Simulation summary

Crystal  Case  Method  Remark  Segregation energy from a substitutional site in bulk Cu (negative if bound) [eV]
Ni solute at the Σ5(310)[001] STGB in fcc Cu  substituting on the most open Cu site, one solute atom per 0.81 nm²  r2SCAN  this method missed its lab check  0.22